Task: estimate the r²SCAN result for Sr$_{5}$Cu [No. 8].
Answer: product of resistivity and electron mean free path along the least favourable axis 92.1 ×10⁻¹⁶ Ω m² and spin polarization P of the electric current 5 %

Task: estimate the r²SCAN result for AgCr$_{2}$S$_{4}$ [No. 12].
Answer: magnetization 0.46 T and spin polarization at E$_{F}$ 70 %

Task: estimate the r²SCAN result for Hf2MoAg [P4/mmm].
Answer: mean Hf Bader volume 15.6 Å^3, mean Mo Bader volume 21.8 Å^3 and mean Ag Bader volume 22.9 Å^3

Q: What does r²SCAN give for Pd$_{3}$Au$_{4}$Bi [No. 139]?
A: The average net Bader charge per Pd atom is 0.00 e, the average net Bader charge per Au atom is -0.18 e and the average net Bader charge per Bi atom is 0.73 e.